Simulation summary

crystal, symmetry, case, functional, remark, result
MnGeSe4, P2/m, -, r2SCAN+rVV10, -, V/N 22 A^3/atom
Ir₃Ni₅Si₈, Cm, "Pd-on-Ir substitution (6-fold site), 1 in every 6 substituted", hybrid DFT (HSE06), -, density of states N(E) averaged over approximately E_F ± 0.4 eV 0.173 states/eV per atom
orthorhombic lanthanum vanadium trioxide, -, -, DFT (PBEsol), not the ground state, ΔH_f -3.0 eV/atom
Cd₂MgO₃, Cc, "(010) facet, 5.2 Å thick film", DFT (r2SCAN), -, surface energy γ 1.2 J/m^2
Cd₂HgSSe₂, I4̄m2, "(100) facet, 4.3 Å thick film", hybrid DFT (HSE06), -, calculated band gap 2.4 eV
CaMgAl, P-62m, "(10-10) surface, 6.8 Å film", SG4, doubtful, density of states N(E) averaged over approximately E_F ± 0.2 eV 0.851 states/eV per atom
CrFeRe₈Si₆, I4̄2m, -, revTPSS, -, calculated band gap 0.0 eV
BaGeNi, Pnma, -, DFT (r2SCAN), -, ΔH_f -0.5 eV/atom
C₂Cr₄GeLa₂Si₃, I4mm, -, DFT (r2SCAN), -, magnetic moment per atom 0.4 μB per atom
Rh₆SbSn, Fm3̄m, "neutral Sn vacancy defect, 32-atom supercell", vdW-DF2, -, density of states N(E) averaged over approximately E_F ± 0.4 eV 1.054 states/eV per atom
AlMg₂NaS₂Se₂, Fmm2, -, MACE-MPA-0 (machine-learned potential), -, K_0 41 GPa
NSc₂, P6₃mc, "(112̄0) facet, 9.6 Å thick film", r2SCAN+D3(BJ), -, electron work function 3.1 eV